DFT results

DFT-PBEsol predicts that a neutral missing silicon atom in YbRu2Si2 (I4/mmm) (25 atoms/cell) (remark: doubtful: the average over energy may be far from the value at the Fermi level itself, and can even change the other way) has a density of electronic states g(E) within roughly 0.4 eV on either side of the Fermi level of 3.167 states/eV per atom. mBEEF gives SrNi4In2 (I4/mcm) a density of electronic states g(E) within roughly 0.4 eV on either side of the Fermi level of 0.848 states/eV per atom. DFT-PBEsol predicts that tungsten incorporated on the zirconium sublattice in ZrTi4Co (P4/mmm) (1-in-4 replacement) has a density of electronic states g(E) within roughly 0.4 eV on either side of the Fermi level of 1.179 states/eV per atom and a degree of spin polarisation around EF of -0.34 %. DFT-HSE06 predicts that La3Pt2Zn4 (C2/m) has a density of electronic states g(E) within roughly 0.4 eV on either side of the Fermi level of 0.606 states/eV per atom.